Simulation summary

| crystal | space group | system | functional | remark | result |
|---|---|---|---|---|---|
| intermetallic WAl$_5$ | No. 182 | Na replacing W (Na$_{\mathrm{W}}$), 1 in 8 | DFT-r2SCAN | - | electronic density of states near the Fermi level (within about 0.4 eV) 0.237 states/eV per atom |
| iron nickel silicide Fe$_3$NiSi$_4$ | No. 146 | neutral Ni-on-Fe antisite (Ni$_{\mathrm{Fe}}$), 32-atom cell | DFT-PBEsol | - | electronic density of states near the Fermi level (within about 0.4 eV) 0.602 states/eV per atom; degree of spin polarisation around E$_F$ -26.34 %; net spin magnetisation per cell 5.751 μB; max. atomic spin moment m$_s$ 0.730 μB |
| intermetallic Ru$_2$Al$_3$ | No. 139 | Ni replacing Al (Ni$_{\mathrm{Al}}$) (next to 9 Al and 5 Ru), 1 in 27 | DFT-PBEsol | - | electronic density of states near the Fermi level (within about 0.4 eV) 0.473 states/eV per atom |
| C$_3$Si$_8$Sn$_3$ | No. 8 | Ga replacing Sn (Ga$_{\mathrm{Sn}}$) (site 2 of 3), 1 in 9 | DFT-HSE06 | doubtful: the cells may differ in a second way, such as a distortion that only some of them made, so their differences needn't come from the stated change | electronic density of states near the Fermi level (within about 0.4 eV) 0.134 states/eV per atom |
| rock-salt TiN | Fm-3m | Pd substituting for Ti, 1 in 27 | HISS | - | electronic density of states near the Fermi level (within about 0.4 eV) 0.233 states/eV per atom |
| intermetallic Y$_3$Pd$_{12}$Ag | No. 123 | neutral Pd vacancy (V$_{\mathrm{Pd}}$) (site 1 of 5), 32-atom cell | DFT-PBEsol | - | electronic density of states near the Fermi level (within about 0.4 eV) 0.690 states/eV per atom |
| intermetallic Ag$_9$PdCu$_6$ | No. 160 | middle pair | r2SCAN+SOC | doubtful | electronic density of states near the Fermi level (within about 0.4 eV) 0.251 states/eV per atom |
| intermetallic ScTiPd$_2$ | No. 123 | neutral Ti-on-Sc antisite (Ti$_{\mathrm{Sc}}$), 32-atom cell | HISS | - | electronic density of states near the Fermi level (within about 0.4 eV) 0.644 states/eV per atom |
| Al$_4$C$_4$SiV$_7$ | No. 12 | close pair | SOGGA11 | - | electronic density of states near the Fermi level (within about 0.4 eV) 0.556 states/eV per atom |
| C15 Ir$_2$Sc | - | neutral Ir vacancy (V$_{\mathrm{Ir}}$), 24-atom cell | WC | - | electronic density of states near the Fermi level (within about 0.4 eV) 0.814 states/eV per atom |
| copper indium gallium oxide CuInGa$_4$O$_8$ | No. 216 | neutral Ga vacancy (V$_{\mathrm{Ga}}$), 28-atom cell | DFT (LDA) | - | electronic density of states near the Fermi level (within about 0.4 eV) 0.461 states/eV per atom; net spin magnetisation per cell 0.023 μB; max. atomic spin moment m$_s$ 0.016 μB |
| tantalum molybdenum nitride TaMoN | No. 129 | - | LAK | - | electronic density of states near the Fermi level (within about 0.4 eV) 0.222 states/eV per atom |